DFT results

When Sn2GePb5 (space group P3m1) (-0.75% uniaxial strain along [0001]) is calculated with PBEsol, the DOS within ~0.4 eV of EF is 0.303 states/eV per atom, the strain-induced change in total energy is 0.142 meV/atom and the longitudinal stress in uniaxial tension (+) or compression (−) is -0.336 GPa.
When Nb3MoS7Se (space group P3m1) is calculated with PBE+D3(BJ) (remark: doubtful), the DOS within ~0.4 eV of EF is 0.530 states/eV per atom.
When Te (space group Pbam) (at 4 GPa) is calculated with r2SCAN (remark: doubtful: differences from other cells or methods may come from unequal k-meshes, smearings or other settings), the DOS within ~0.4 eV of EF is 0.540 states/eV per atom and the enthalpy difference with respect to the Pm-3m structure is 0.59 meV/atom.
When Sn5SSe5Te4 (space group P3m1) is calculated with PBE (remark: doubtful: the average over energy may be far from the value at the Fermi level itself, and can even change the other way), the DOS within ~0.4 eV of EF is 0.371 states/eV per atom.
When Mo5B2Si (space group I4/mcm) (-2.4% biaxial strain in the (001) plane) is calculated with r2SCAN, the DOS within ~0.4 eV of EF is 0.565 states/eV per atom, the strain-induced change in total energy is 22.90 meV/atom and the direction-averaged in-plane stress σip (positive for tension) is -12.51 GPa.
When Hf2WMo3N6 (space group P3m1) (at 3 GPa) is calculated with r2SCAN, the DOS within ~0.4 eV of EF is 0.381 states/eV per atom.
We ran LDA on TiPt7Si5Ge3 (space group Pm) and found that its DOS within ~0.4 eV of EF is 0.395 states/eV per atom.
We ran PBEsol on CuCo5S8 (space group F-43m) (-0.5% biaxial strain in the (111) plane) and found that its DOS within ~0.4 eV of EF is 0.552 states/eV per atom, its strain-induced change in total energy is 0.417 meV/atom and its direction-averaged in-plane stress σip (positive for tension) is -0.896 GPa.
We ran rev-vdW-DF2 on W2SnMoSe4Te4 (space group Cm) (+1% biaxial strain in the (100) plane) and found that its DOS within ~0.4 eV of EF is 0.246 states/eV per atom, its strain-induced change in total energy is 1.940 meV/atom and its direction-averaged in-plane stress σip (positive for tension) is 1.290 GPa.
We ran r2SCAN+rVV10 on Ti3Mo5N8 (space group Pmm2) (+3% uniaxial strain along [001]) and found that its DOS within ~0.4 eV of EF is 0.322 states/eV per atom.
We ran PBE+D3(BJ) on Au4Ga4SSe7 (space group P3m1) and found that its DOS within ~0.4 eV of EF is 0.342 states/eV per atom.
When WNbAl10 (space group P312) is calculated with PBE (remark: doubtful), the DOS within ~0.4 eV of EF is 0.297 states/eV per atom.
We ran SCAN on TaW2MoSi8 (space group P2/m) and found that its DOS within ~0.4 eV of EF is 0.222 states/eV per atom.
We ran PBE on Ba3ZrTi2S9 (space group P4mm) and found that its DOS within ~0.4 eV of EF is 0.149 states/eV per atom.
When TaNbN2 (space group P-6) (-0.5% biaxial strain in the (0001) plane) is calculated with PBEsol (remark: doubtful), the DOS within ~0.4 eV of EF is 0.132 states/eV per atom.
When ZrTi3S8 (space group C222) is calculated with LDA, the DOS within ~0.4 eV of EF is 0.254 states/eV per atom.
We ran LDA on SnMo2ReS8 (space group P3m1) and found that its DOS within ~0.4 eV of EF is 0.285 states/eV per atom.
We ran LDA on Ta3MnS6 (space group P6_3/mcm) and found that its DOS within ~0.4 eV of EF is 0.424 states/eV per atom.
When HfTi3AlN3 (space group P-6m2) (+2% uniaxial strain along [11-20], other dimensions held) is calculated with PBEsol, the DOS within ~0.4 eV of EF is 0.301 states/eV per atom, the strain-induced change in total energy is 5.578 meV/atom and the longitudinal stress in uniaxial tension (+) or compression (−) is 7.534 GPa.
We ran r2SCAN on Ga6NP3Sb2 (space group P3m1) (on the lattice of In6NP3Sb2) and found that its DOS within ~0.4 eV of EF is 0.117 states/eV per atom.
When Ta2W3NbC6 (space group Cm) is calculated with WC, the DOS within ~0.4 eV of EF is 0.497 states/eV per atom.
We ran PBE on Li13Ge5 (space group P-3m1) and found that its DOS within ~0.4 eV of EF is 0.163 states/eV per atom.
We ran PBE on AgAuCu2In8 (space group P422) and found that its DOS within ~0.4 eV of EF is 0.340 states/eV per atom.
When WS2 (space group P2_1/c) is calculated with AM05, the DOS within ~0.4 eV of EF is 0.253 states/eV per atom.